First-principles data

Crystal  Symmetry  Case  Theory  Result
ordered SrS₀.₅Te₀.₅  R3̄m, rhombohedral  -  PBEsol  lowest optical phonon at the zone centre (negative if imaginary) 98.66 cm⁻¹; mean lattice thermal conductivity at 300 K 3.855 W/(m K); lattice thermal conductivity across the c axis at 300 K 3.565 W/(m K); lattice thermal conductivity along the c axis at 300 K 4.435 W/(m K); mean lattice thermal conductivity at 300 K with a single isotope of each element 3.911 W/(m K)
ordered Hg₀.₂Mg₀.₈S₀.₂Se₀.₈  R3m, rhombohedral  -  HSE06  lowest optical phonon at the zone centre (negative if imaginary) 25.08 cm⁻¹
TiCoNiGa  I4̄m2, tetragonal  at 4 GPa  r²SCAN  lowest optical phonon at the zone centre (negative if imaginary) 166.6 cm⁻¹
EuCu2Sn2  C2/m  on the lattice of CaCu2Sn2  PBEsol  lowest optical phonon at the zone centre (negative if imaginary) 82.20 cm⁻¹